DFT results

Crystal & Case & Functional & out-of-plane translational kinetic energy of the CH₃ group at time 6.68 fs [eV] & out-of-plane translational kinetic energy of the CH₃ group at time 14.52 fs [eV] & out-of-plane translational kinetic energy of the CH₃ group at time 24.44 fs [eV] & out-of-plane translational kinetic energy of the CH₃ group at time 39.26 fs [eV] & out-of-plane translational kinetic energy of the CH₃ group at time 58.76 fs [eV] & out-of-plane translational kinetic energy of the CH₃ group at time 82.76 fs [eV] \\
\hline
α-cristobalite SiO2(101) with 2.4 OSiMe3 and 2.4 OH per nm² & recoil ejection of CH3 from the surface, T = 0 K, supercell area 1.63 nm², one trajectory following a 5.055 eV outward normal recoil of the whole CH₃ species, with its C atom 1.00 Å deeper than the topmost atom and 1 C–Si bond to the surface & r²SCAN molecular dynamics & 4.13 & 2.61 & 1.36 & 0.65 & 0.38 & 0.30 \\